[PET-MAD-S 1.6 (machine-learned potential)] scheelite lutetium niobate: volume = 11.8 Å³ per atom